1. h-BN (space group P63/mmc), Al on B's site next to B on N's site, at the measured lattice, charge +1, spin 1/2, about Cs symmetry, nucleus: B with 2 N at 1.40 to 1.46 Å and 1 B at 1.60 Å, 1.6 Å from the atom with the most spin, mean of 2 alike: r2SCAN on HSE06 geometries (remark: in a test radical the isotropic part was over 25% off the all-electron value) ¹¹B isotropic HFCC -22.4 MHz, ¹¹B anisotropic hyperfine constant b (A∥ = a + 2b) 2.18 MHz